DFT results

OH-terminated α-cristobalite SiO2(101) with 4.9 single Si-OH groups per nm², band of the symmetric N-C stretch of CH3 bonded to N (mixed with the torsion of OH bonded to Si; Si-O stretch of OH bonded to Si; the lower in wavenumber of 2 such; one mode per cell) at the reacting site after the step O-H* + SiMe2(NMe2)2 → O-SiMe(NMe2)2* + CH4, 1.6 nm² cell
functional: r2SCAN+rVV10
remark: the product may have lower forms
d_avg of the bonds involved in the stretching mode: 1.467 angstrom
Cartesian IFC between the bonded atoms in the bond direction: 19.0 eV/Å²
participation of the named motion in the band: 41 %